KB2F7 (space group R-3m) by PBE0 => calculated E_gap 10.58 eV
BiEuS2F (space group P4/nmm) by DFT-r2SCAN => density ρ 6.69 g/cm³, cohesive energy 4.24 eV per atom, D(E_F) 0.99 per eV per atom
MoF3 (space group Fd-3m) by a test of r²SCAN+U's magnetic order (no splitting calculated) => mean altermagnetic spin-splitting energy calculated with the HSE06 hybrid functional 0.000 eV
Mg3Co2H12 (space group P-4m2) by DFT-r2SCAN => calculated minimum direct band gap 2.77 eV
La6LuY2Ir intermetallic (space group Cmcm) by DFT-r2SCAN => total magnetic moment per atom 0.10 Bohr magnetons per atom
scandium vanadium fluoride (Sc3V2F15) (space group P2/m) by r²SCAN+U => total magnetic moment per atom 0.00 Bohr magnetons per atom
Cu3Co3O8 (space group C2221) by DFT-r2SCAN => calculated E_gap 0.05 eV
SCl6 (space group R3m) by rev-vdW-DF2 => total magnetic moment per atom 0.00 Bohr magnetons per atom
Sc2TeO6 (space group P4_2/mnm) by DFT-HSE06 => calculated minimum direct band gap 4.35 eV
MnOF2 (space group I4/mcm) by r²SCAN+U => formation energy from the elements -2.04 eV per atom
Sn3Ge2Sb2Te8 (space group P-3m1) by r²SCAN+rVV10 => V/N 30.6 Å3/atom
BaSiAs2 (space group I-42d) by r²SCAN+rVV10 => V/N 26.7 Å3/atom
K2HgPt2Te4 (space group C2/m) by DFT-PBE => density ρ 6.25 g/cm³, energy relative to the most stable decomposition products 119 meV/atom, cohesive energy 3.01 eV per atom
indium aluminum nitride (In3AlN4) (space group P2_1) by DFT-r2SCAN => density ρ 6.30 g/cm³, energy relative to the most stable decomposition products 28 meV/atom, cohesive energy 4.20 eV per atom
ScZnAl intermetallic (space group P4_122) by DFT-r2SCAN => density ρ 4.42 g/cm³, cohesive energy 3.50 eV per atom, D(E_F) 0.80 per eV per atom
lithium iron nitride (Li3FeN2) (space group Ibam) by DFT-PBE => total magnetic moment per atom 0.00 Bohr magnetons per atom
YPtSi (space group P213) by DFT-r2SCAN => formation energy from the elements -1.23 eV per atom
NiLaPO (space group P4/nmm) by DFT-r2SCAN => total magnetic moment per atom 0.00 Bohr magnetons per atom
titanium aluminum boride (Ti2AlB6) (space group P6/mmm) by DFT-PBE => formation energy from the elements -0.69 eV per atom
sodium cobalt oxide (Na4CoO4) (space group P-42_1c) by r²SCANh => formation energy from the elements -1.48 eV per atom
Mg5Po3Te2 (space group Cmc2_1) by r²SCAN+rVV10 => formation energy from the elements -0.85 eV per atom
sodium lead chloride (Na2PbCl6) (space group P2_1/c) by r²SCAN+rVV10 => calculated E_gap 2.09 eV
lithium lutetium oxide (LiLuO2) (space group P3m1) by PBE0 => calculated E_gap 6.57 eV
WIr2 (space group Pnma) by DFT-r2SCAN => density ρ 21.50 g/cm³, cohesive energy 7.77 eV per atom, D(E_F) 0.247 per eV per atom
yttrium manganese silicide (YMnSi) (space group P4/nmm) by DFT-r2SCAN => density ρ 4.93 g/cm³, energy relative to the most stable decomposition products -22 meV/atom, cohesive energy 4.68 eV per atom, D(E_F) 0.38 per eV per atom
Li5MgSnBi (space group R3m) by DFT-PBE => density ρ 4.14 g/cm³, energy relative to the most stable decomposition products 9 meV/atom, cohesive energy 2.35 eV per atom, D(E_F) 0.05 per eV per atom
cobalt sulfide (CoS) (space group F-43m) by r²SCANh => formation energy from the elements -0.73 eV per atom [measured: CoS (α): formation enthalpy -19.8 kcal/mol (298 K)]
potassium magnesium vanadium oxide (KMgVO4) (space group Cc) by DFT-HSE06 => calculated minimum direct band gap 5.51 eV
calcium gold zinc arsenide (Ca2Au2ZnAs) (space group Pmc2_1), spin-unpolarized by DFT-r2SCAN => incompressibility 68 GPa
LuPt2B (space group P6222) by DFT-r2SCAN => modulus of elasticity in shear 56 GPa, Young's modulus (Y) 153 GPa
H6Si2O (space group Cmc21) by r²SCAN+D4 => formation energy from the elements -0.45 eV per atom
Tl2Cl3 (space group R-3) by r²SCAN+rVV10 => V/N 31.0 Å3/atom